{"formula": "Ag5 Pd1", "sg": "Cmmm, no. 65", "xc": "DFT (r2SCAN)", "C11 [GPa]": 140, "C12 [GPa]": 104, "C13 [GPa]": 98.7, "C22 [GPa]": 138, "C23 [GPa]": 103, "C33 [GPa]": 140}
{"formula": "C18H20CuN6O8", "sg": "P-1, no. 2", "xc": "r²SCAN+rVV10", "C24 [GPa]": -4.3, "C25 [GPa]": 4.8, "C26 [GPa]": 0.1, "C34 [GPa]": -37.6, "C35 [GPa]": 30.7, "C36 [GPa]": -9.6}
{"formula": "WSe2", "sg": "P-6m2", "xc": "r²SCAN+rVV10", "C11 [GPa]": 201, "C12 [GPa]": 44.1, "C13 [GPa]": 13.6, "C33 [GPa]": 40.9, "C44 [GPa]": 9.1}
{"formula": "Hf1 Si1 W1", "sg": "Pnma, no. 62", "xc": "DFT (r2SCAN)", "C11 [GPa]": 350, "C12 [GPa]": 182, "C13 [GPa]": 108, "C22 [GPa]": 280, "C23 [GPa]": 139, "C33 [GPa]": 413}
{"formula": "Ga1 Ni2 O6 Sb1", "sg": "R3, no. 146", "xc": "r²SCAN+U", "C11 [GPa]": 345, "C12 [GPa]": 152, "C13 [GPa]": 132, "C33 [GPa]": 308, "C44 [GPa]": 93.7, "C14 [GPa]": 8.3}
{"formula": "B1 F5 Mn1", "sg": "C2/c, no. 15", "xc": "r²SCAN+U", "C44 [GPa]": 7.0, "C55 [GPa]": 35.1, "C66 [GPa]": 7.6, "C15 [GPa]": 18.7, "C25 [GPa]": -3.1, "C35 [GPa]": -13.8}
{"formula": "olivine-type NaEuGeO4", "xc": "DFT (r2SCAN)", "C11 [GPa]": 141, "C12 [GPa]": 68.5, "C13 [GPa]": 60.8, "C22 [GPa]": 140, "C23 [GPa]": 58.7, "C33 [GPa]": 140}
{"formula": "Cr1 Ir3", "sg": "Pmmn, no. 59", "xc": "DFT (r2SCAN)", "C11 [GPa]": 550, "C12 [GPa]": 164, "C13 [GPa]": 168, "C22 [GPa]": 568, "C23 [GPa]": 166, "C33 [GPa]": 564}
{"formula": "Ba2ZnAsP", "sg": "Pmmn", "xc": "r²SCAN+rVV10", "C11 [GPa]": 90.4, "C12 [GPa]": 22.7, "C13 [GPa]": 19.8, "C22 [GPa]": 70.9, "C23 [GPa]": 28.2, "C33 [GPa]": 93.0}
{"formula": "ordered Sr0.5Ca0.5GeN2", "sg": "I-4, no. 82", "xc": "DFT (r2SCAN)", "C16 [GPa]": -5.4}
{"formula": "Ca2 Pd2 Sn1", "sg": "C2/c, no. 15", "xc": "DFT (r2SCAN)", "C44 [GPa]": 21.7, "C55 [GPa]": 29.5, "C66 [GPa]": 27.3, "C15 [GPa]": -10.8, "C25 [GPa]": 2.0, "C35 [GPa]": -6.2}
{"formula": "Gd3 O1 Zr1", "sg": "Pm-3m, no. 221", "xc": "DFT (r2SCAN)", "C11 [GPa]": 95.4, "C12 [GPa]": 48.8, "C44 [GPa]": 52.9}
{"formula": "C3 Sc1 W2 Y1", "sg": "Cm, no. 8", "xc": "DFT (r2SCAN)", "C11 [GPa]": 307, "C12 [GPa]": 107, "C13 [GPa]": 151, "C22 [GPa]": 317, "C23 [GPa]": 71.5, "C33 [GPa]": 418}
{"formula": "Ag2 La3 Rh2 Si4", "sg": "Immm, no. 71", "xc": "DFT (r2SCAN)", "C11 [GPa]": 148, "C12 [GPa]": 72.6, "C13 [GPa]": 80.1, "C22 [GPa]": 191, "C23 [GPa]": 75.7, "C33 [GPa]": 167}
{"formula": "Ba6 In2 Sr1", "sg": "C2/m, no. 12", "xc": "DFT (r2SCAN)", "C46 [GPa]": -1.1}
{"formula": "Ir1 Se2 Te1", "sg": "P1, no. 1", "xc": "DFT (r2SCAN)", "C45 [GPa]": -2.1, "C46 [GPa]": 2.3, "C56 [GPa]": -0.6}